Cd$_{3}$S$_{2}$Se (#10), biaxial ε$_{∥}$ = -0.8%, (001) plane by PBEsol => cell parameter a 6.672 angstrom, cell length b 3.842 angstrom, lattice parameter c 9.584 angstrom, density 6.495 g/cm³, avg. NN distance r$_{NN}$ 2.709 angstrom, shortest Cd–neighbor distance in the first coordination shell 2.681 angstrom